DFT results

Ga substituting for Sn in free-standing monolayer 1T-SnS2 was studied in DFT-HSE06 (remark: a lower bound, as the guest's own compounds aren't counted; not checked against measurements), where its formation energy when neutral (Sn-rich, with Ga from solid Ga) equals 1.11 eV and its formation energy when neutral (S-rich, with Ga from solid Ga) equals -0.25 eV. EtOH adsorbed on fluorinated α-Al2O3(0001), with 15.3 bridging F per nm² (molecular adsorption, coverage 0.73 nm⁻²) was studied in RPA+rSE@PBEsol//r2SCAN+rVV10 (remark: not checked against measurements), where its adsorption energy (negative if bound) equals -0.25 eV. Within ωB97X-D3(BJ), gaseous GaCl2(OMe)⁺ (doublet, cation of: dichloro(methoxo)gallium) is found to have a Hirshfeld charge on the Ga atom of 0.70 e, a Hirshfeld charge on each Cl atom of -0.04 e, a Hirshfeld charge on the methoxo ligand of 0.39 e, a Hirshfeld spin population on the Ga atom of 0.01, a Hirshfeld spin population on each Cl atom of 0.01 and a Hirshfeld spin population on the methoxo ligand of 0.97. The reaction imidazole → C3H3N2* + H* (by C-H scission) on clean molybdenum (110) surface (in-plane cell area 1.12 nm², pressure of the gas 10 Pa) was studied in transition-state theory on rev-vdW-DF2//r2SCAN+rVV10 (remark: this method missed its lab check on sticking probabilities; an upper limit; no saddle was found), where its log10 of the reaction probability per collision (250 °C) equals 0.0. Within transition-state theory on ωB97M-V//r2SCAN+rVV10, the reaction O-H* + Ru(tmm)(CO)3 → O-Ru(CO)3(tmm·H)* (Ru(tmm)(CO)3 = tricarbonyl(trimethylenemethane)ruthenium) on amorphous Ta2O5 with 4.7 OH/nm² (in-plane cell area 1.27 nm², pressure of the gas 10 Pa) (remark: r2SCAN+rVV10 missed its lab check on sticking probabilities; a lower path may exist; one patch of a glass that a learned potential made; the slab has a lower form) is found to have a Arrhenius activation energy of the reaction from the adsorbed state (250 °C) of 1.16 eV, a log10 of the rate constant of the reaction from the adsorbed state in s⁻¹ (250 °C) of 1.7, a log10 of the reverse rate constant in s⁻¹ (250 °C) of 3.1 and a log10 of the forward rate per site in s⁻¹, ignoring the reverse reaction (250 °C) of -2.6. O vacancy with added F near the amorphous Al2O3/amorphous SiO2 interface (depth in a-Al2O3 = 0.6 Å, relative to interface 1) was studied in HISS (remark: one site in one model; includes a wider rearrangement of the stack; not checked against measurements), where its binding energy (positive if bound) relative to a free F atom (Fermi level at the CBM of amorphous Al2O3) equals 6.13 eV. Within RPBE//r2SCAN+rVV10, the reaction Zr(acac)* + F* + Hacac(g) → Zr(acac)2* + HF(g) at the added Zr atom (originally bonded to 6 F) on β-ZrF4(100) with one extra ZrF4 unit (1.54 nm² supercell) (remark: not checked against measurements) is found to have a reaction energy of the ligand's uptake of 0.09 eV. The reaction N-H* + SiH(NMe2)3 → N-Si(NMe2)3* + H2 (SiH(NMe2)3 = tris(dimethylamino)silane) on amorphous Si3N4 with 4.3 NH2 and 4.3 NH per nm² (1.16 nm² cell) was studied in ωB97M-V//r2SCAN+rVV10 (remark: not checked against measurements; its edge-sharing tetrahedra may be unusually reactive; one patch of a glass that a learned potential made; the slab has a lower form), where its reaction energy (from the separated reactants to the adsorbed products) equals -1.30 eV and its reaction energy (from the separated reactants to the separated products) equals -1.28 eV. Within r2SCAN + Boltzmann transport, Si adatom on fcc Cu(111), one per surface cell (simulation cell covering 89 Å² of surface) (remark: this method missed its lab check) is found to have a diffuseness 1 - p of electron scattering (share of drift momentum lost, 0 if specular) of 0.525, an added resistivity times thickness per surface of a thick film of 6.12 μΩ cm nm, a diffuse-scattering cross-section per defect of 28.9 Å² and a rise in resistivity times thickness over the clean surface's, scaled to one defect per nm² of 3.37 μΩ cm nm. Within transition-state theory on r2SCAN+rVV10 (no better than guessing on published processes), the initial uptake of bis(cyclopentadienyl)dihydridomolybdenum with no inhibitor on H-Si(100) (2×1, singly terminated dimer atoms) relative to a-SiO2 at a surface OH coverage of 4.1 nm⁻² (p_precursor = 10 Pa) (remark: this method missed its lab check on sticking probabilities; first steps on ideal surfaces, not a film's selectivity; one patch of a glass that a learned potential made; the slab has a lower form; this approach missed its lab check on selectivity; uptake on H-terminated Si is rough; uptake on SiO2 may be too high) is found to have a log10 of the uptake rate on H-terminated Si over that on SiO2 (350 °C) of -6.5. Within r2SCAN with semicore states, an O atom (bonded to 1 In and 2 Ga at 1.86 to 2.23 Å) in a-InGaZnO4 at a low density of 4.75 g/cm³ (quenched, defect-free, sample ID 3) (remark: such values missed their lab check; a learned potential made the glass) is found to have a quadrupole coupling C_Q of ¹⁷O of 5.76 MHz. amorphous In-Y oxide (In:Y = 5:1) was studied in DFT-r2SCAN (remark: a learned potential made the glass; not checked against measurements; sensitive to soft modes), where its ionic part of the static dielectric constant equals 12.0. Within ωB97X-D3(BJ), the gas-phase oxidative addition Ni(PF3)3 + H2 → NiH2(PF3)3 (remark: a species has a lower, rearranged form) is found to have a reaction entropy at 298 K and 1 bar of -126.9 J/(mol K) and a zero-point contribution to the reaction enthalpy of 14.8 kJ/mol. Within DFT-PBEsol, the band of the P-H stretch of PH2 bonded to Si (2 modes per cell) at the reacting site after the step PH3(g) → PH2* + H* (at two bonded surface atoms (bare Si and bare Si)) on Si(110) covered with hydrogen except at the reacting site (1.3 nm² surface cell) (remark: the product may have lower forms) is found to have a harmonic wavenumber (intensity-weighted mean) of 2285 cm-1. The etch step *AlCl2 + *Cl → AlCl3(g) (the Al is an adatom, and takes Cl from the terrace) on RuAl(110) with 6.0 Cl per nm² on the terrace (1.00 nm² supercell) was studied in RPBE//r2SCAN+rVV10 (remark: not checked against measurements; its electronic state is in doubt; r2SCAN+rVV10's magnetism here may be an artefact), where its reaction energy (to the separated products) equals 0.65 eV, its reaction energy (to the adsorbed products, before desorption) equals -0.01 eV, its desorption energy of the gaseous product equals 0.66 eV, its reaction energy (to the adsorbed product in its lowest form found) equals 0.08 eV and its desorption energy of the gaseous product (from its lowest adsorbed form found) equals 0.57 eV. wz-AlN:Zn,Si with 8.33% Zn and 8.33% Si as percentages of all cation sites (fully relaxed, single Al40Zn4Si4N48 SQS, single domain) was studied in DFT-HSE06 (remark: not checked against measurements), where its piezoelectric constant e33 equals 1.41 C/m², its piezoelectric constant e31 equals -0.58 C/m², its piezoelectric constant e15 equals -0.32 C/m² and its piezoelectric constant e31,f of a clamped film equals -0.98 C/m².